DFT results

PbSnS2 (space group P-3m1), (10-10) surface plane, 8.3 Å film; r²SCAN (remark: doubtful: the cells may differ in a second way, such as a distortion that only some of them made, so their differences needn't come from the stated change); ionization energy: 4.4 eV
Ca2Hf3O8 (space group C2/m), (110) surface plane, 5.5 Å film; LDA; ionization energy: 6.0 eV
In3BAs2Sb2 (space group Cm), (010) surface plane, 10.5 Å film; HISS+SOC; ionization energy: 5.2 eV
W3Mo2S6Se4 (space group Cm), sheet, 2 layers; HISS; ionization energy: 5.8 eV
Zn3S2Te (space group P3m1), (11-20) surface plane, 7.9 Å film; optB88-vdW; ionization energy: 5.7 eV
Sr3As2 (space group P-3m1), (0001) surface, 20.2 Å film; HSE06; ionization energy: 3.3 eV
CsNa2CuS2 (space group I4/mmm), (100) surface, 7.4 Å film; HSE06 (remark: doubtful: the cells may differ in a second way, such as a distortion that only some of them made, so their differences needn't come from the stated change); ionization energy: 4.4 eV
CsSnF3 (space group Pnma), (010) surface plane, 4.5 Å film; HSE06; ionization energy: 6.1 eV
Ag2AlBSe4 (space group I-4), (100) surface plane, 8.6 Å film; mBEEF; ionization energy: 5.8 eV
K2Na2ThO4 (space group C2/m), (001) surface plane, 7.1 Å film; HSE06; ionization energy: 3.4 eV
PtSe2Br2 (space group C2/m), sheet, 2 layers; HLE17; ionization energy: 7.6 eV
BeAg2SnS4 (space group I-42m), (100) surface plane, 10.5 Å film; HSE06; ionization energy: 5.9 eV
hexagonal YH3O3, (0001) surface plane, 7.0 Å film; SCAN; ionization energy: 5.8 eV
MgZrTiO5 (space group C2/m), (001) surface, 10.2 Å film; HSEsol; ionization energy: 6.8 eV
Mg2Zn3S3Te2 (space group R3m), (11-20) surface plane, 8.2 Å film; HSE06; ionization energy: 6.1 eV
ZnTeMoO6 (space group P21212), 2D sheet, 2 layers; rVV10; ionization energy: 8.1 eV